Ba3V4O13 [C2/c], (100) surface, ending in Ba over 2 O / r2SCAN / γ<sub>surf</sub> 0.40 J/m²
Nb<sub>2</sub>CoSi<sub>2</sub> [#71], (001) slab, Nb-terminated, with CoSi<sub>2</sub> beneath / r2SCAN / γ<sub>surf</sub> 3.11 J/m²
BiInSe2 [C2/m], (100) surface, ending in half a plane of Bi over half a plane of Bi and 2 Se / r2SCAN+rVV10 / γ<sub>surf</sub> 0.38 J/m²
Mn<sub>3</sub>Si [#59], (001) slab, Mn-terminated, with Si beneath / r2SCAN / γ<sub>surf</sub> 1.68 J/m²
MnAl [#51], (101) slab, terminated by half a layer of Al, with half a layer of Al and Mn beneath / r2SCAN / γ<sub>surf</sub> 1.81 J/m²
CoSn<sub>2</sub>O<sub>5</sub> [#63], (100) slab, CoSn<sub>2</sub>O<sub>5</sub>-terminated, with CoSn<sub>2</sub>O<sub>5</sub> beneath / r2SCAN+U / γ<sub>surf</sub> 0.98 J/m²
G-phase Ta<sub>6</sub>Co<sub>16</sub>Si<sub>7</sub>, (100) slab, terminated by half a layer of Si, with Ta beneath / r2SCAN / γ<sub>surf</sub> 2.98 J/m²
SnGeS3 [P21/c], (100) surface, ending in S over Ge / r2SCAN+rVV10 / γ<sub>surf</sub> 0.17 J/m²
Y2BiGaS6 [P21/m], (100) surface, ending in Bi over half a plane of S and S / r2SCAN+rVV10 / γ<sub>surf</sub> 0.51 J/m²
Ba<sub>5</sub>Ir<sub>2</sub>O<sub>10</sub> [#20], (110) slab, terminated by half a layer of Ba<sub>4</sub>O<sub>2</sub>, with O beneath / r2SCAN / γ<sub>surf</sub> 0.78 J/m²
Y<sub>4</sub>CS<sub>2</sub> [#65], (201) slab, Y-terminated, with Y<sub>2</sub>CS<sub>2</sub> beneath / r2SCAN / γ<sub>surf</sub> 0.79 J/m²
Ca<sub>3</sub>BN<sub>3</sub> [#123], (210) slab, terminated by half a layer of Ca<sub>2</sub>N, with CaBN<sub>2</sub> beneath / r2SCAN / γ<sub>surf</sub> 0.95 J/m²
Ba<sub>2</sub>SrCaSe<sub>4</sub> [#10], (111) slab, Ba<sub>2</sub>SrCaSe<sub>4</sub>-terminated, with Ba<sub>2</sub>SrCaSe<sub>4</sub> beneath / r2SCAN+rVV10 / γ<sub>surf</sub> 0.47 J/m²
ZrCr<sub>2</sub> [#141], (101) slab, terminated by half a layer of Cr, with Zr beneath / r2SCAN / γ<sub>surf</sub> 2.21 J/m²
BiMnGeO5 [C2/c], (100) surface, ending in O over O and BiMnGeO / r2SCAN+U / γ<sub>surf</sub> 0.75 J/m²
rhombohedral Bi [#166], (0001) slab, Bi-terminated, with Bi beneath / r2SCAN+rVV10 / γ<sub>surf</sub> 0.31 J/m² [experiment: Bi (phase not stated): mean surface energy = 0.5 J/m² (513 K)]
V<sub>2</sub>O<sub>5</sub> [#12], (311) slab, O-terminated, with V and O beneath / r2SCAN / γ<sub>surf</sub> 0.35 J/m²
γ-MoNi<sub>3</sub>, (100) slab, MoNi<sub>3</sub>-terminated, with MoNi<sub>3</sub> beneath / r2SCAN / γ<sub>surf</sub> 2.50 J/m²
Na<sub>2</sub>PtSe<sub>2</sub> [#36], (010) slab, Se-terminated, with Na beneath / r2SCAN / γ<sub>surf</sub> 0.57 J/m²
EuUI<sub>6</sub> [#15], (001) slab, terminated by 3 I, with EuU beneath / r2SCAN+rVV10 / γ<sub>surf</sub> 0.09 J/m²
Ba<sub>3</sub>P<sub>2</sub>O [#55], (010) slab, Ba-terminated, with O beneath / r2SCAN+rVV10 (remark: The ionisation energy lies outside the usual range, so it may be wrong) / γ<sub>surf</sub> 0.69 J/m²
CaPdIn<sub>4</sub> [#63], (010) slab, terminated by half a layer of In, with In beneath / r2SCAN / γ<sub>surf</sub> 0.81 J/m²
CuP15 [P-1], (-111) surface, ending in P over P, CuP, P, P and 6 P / r2SCAN+rVV10 / γ<sub>surf</sub> 0.23 J/m²
ordered inverse spinel Mg<sub>2</sub>SnO<sub>4</sub> [#91], (100) slab, terminated by half a layer of O, with half a layer of Mg, half a layer of O and MgSn beneath / r2SCAN / γ<sub>surf</sub> 1.87 J/m²